Compound & Space group & Case & Method & Remark & Result \\
\hline
Hf3 Mg1 Pd4 & #123 & neutral point defect $\mathrm{N_{i}}$, 32-atom cell & r2SCAN & - & near-Fermi-level density of states (DOS, window half-width ≈ 0.4 eV) 0.673 states/eV per atom \\
Al2 C3 N3 Zr8 & #164 & point defect $\mathrm{O_{C}}$ (site 1 of 2), 1 in 9 & r2SCAN & - & near-Fermi-level density of states (DOS, window half-width ≈ 0.4 eV) 0.315 states/eV per atom \\
FeSi-type PdAl & - & point defect $\mathrm{Co_{Al}}$, 1 in 16 & PBEsol & - & near-Fermi-level density of states (DOS, window half-width ≈ 0.4 eV) 0.392 states/eV per atom; electron spin polarization in an energy window around E$_{F}$ -17.56 %; total spin moment per cell 2.451 Bohr magnetons; maximum local spin moment 1.859 Bohr magnetons \\
Co7 Mo2 Nb3 W1 & #160 & vanadium substitutional on molybdenum (8-fold site), 1 in 8 & PBEsol & doubtful: the average over energy may be far from the value at the Fermi level itself, and can even change the other way & near-Fermi-level density of states (DOS, window half-width ≈ 0.4 eV) 1.251 states/eV per atom \\
Re2 Si16 Ta9 & #1 & far pair & vdW-DF2 & - & near-Fermi-level density of states (DOS, window half-width ≈ 0.4 eV) 0.392 states/eV per atom \\
Ag2 Al2 Cu1 & #44 & neutral point defect $\mathrm{Ag_{Al}}$ (next to 2 Ag, 6 Al and 4 Cu), 35-atom cell & BEEF-vdW & - & near-Fermi-level density of states (DOS, window half-width ≈ 0.4 eV) 0.289 states/eV per atom \\
Zr4ZnGa & P4/mcc & neutral Zr-on-Zn antisite, 24-atom cell & PBEsol & doubtful: the average over energy may be far from the value at the Fermi level itself, and can even change the other way & near-Fermi-level density of states (DOS, window half-width ≈ 0.4 eV) 1.022 states/eV per atom \\
YbNi2B2C & I4/mmm & - & r2SCAN & doubtful & near-Fermi-level density of states (DOS, window half-width ≈ 0.4 eV) 1.649 states/eV per atom \\
Ca1 Ni4 Sn2 Sr1 & #187 & neutral point defect $\mathrm{V_{Ca}}$, 32-atom cell & PBEsol & - & near-Fermi-level density of states (DOS, window half-width ≈ 0.4 eV) 0.682 states/eV per atom \\
In8 Ir1 La2 & #123 & - & r2SCAN & - & near-Fermi-level density of states (DOS, window half-width ≈ 0.4 eV) 0.386 states/eV per atom \\
Ag3Hg & Pm-3m & - & PBEsol & - & near-Fermi-level density of states (DOS, window half-width ≈ 0.4 eV) 0.270 states/eV per atom \\
P3 V5 & #193 & point defect $\mathrm{C_{P}}$, 1 in 12 & PBEsol & - & near-Fermi-level density of states (DOS, window half-width ≈ 0.4 eV) 0.846 states/eV per atom \\
IrInO4 & I41md & neutral Ir-on-In antisite, 24-atom cell & r2SCAN & - & near-Fermi-level density of states (DOS, window half-width ≈ 0.4 eV) 0.509 states/eV per atom \\
Al2 Ca1 Ni3 & #191 & point defect $\mathrm{Ba_{Ca}}$, 1 in 6 & HISS & - & near-Fermi-level density of states (DOS, window half-width ≈ 0.4 eV) 0.272 states/eV per atom \\
C1 Cr4 N3 Nb4 & #38 & - & MS-PBEl & - & near-Fermi-level density of states (DOS, window half-width ≈ 0.4 eV) 0.389 states/eV per atom \\
Cu1 Ni1 Ru2 & #10 & - & HSE06 & - & near-Fermi-level density of states (DOS, window half-width ≈ 0.4 eV) 0.856 states/eV per atom \\